Computed values

pristine NiAl (110) facet, surface Ni atom (bonded to 6 Al and 4 Ni, and to Zr of the adsorbate; 0.1 Å below the adsorbate-free surface's top heavy atom) beside intact adsorbed Zr(NMe2)4, areal coverage of 1.08 per square nanometer by r2SCAN ΔSCF on r2SCAN+rVV10 geometries (remark: its lab check passed, but had no case like this) => Ni 2p3/2 core-electron binding energy (CEBE) from E<sub>F</sub> on a scale anchored to one measured line 853.02 eV, ΔBE(Ni 2p3/2) vs. the substrate peak 0.15 eV, Ni 2p3/2 BE shift from the substrate line (initial-state part only) 0.14 eV, core-hole screening contribution to the Ni 2p3/2 BE shift relative to the substrate signal 0.01 eV
bare NiSi(010), in the setting Pnma, whose b is the shortest axis, surface Ni atom (bonded to 4 Si, and to O of the adsorbate; 0.1 Å above the adsorbate-free surface's top heavy atom) beside intact adsorbed EtCOOH, coverage 0.89 per nm² by PBEsol ΔSCF on r2SCAN+rVV10 geometries (remark: its lab check passed, but had no case like this; the thin slab distorts; the surface is metastable, as it has a lower form; its calibration, in a metal, may not carry over; at best metastable, as a reacted form is lower; a bond of the surface opens) => Ni 2p3/2 core-electron binding energy (CEBE) from E<sub>F</sub> on a scale anchored to one measured line 852.78 eV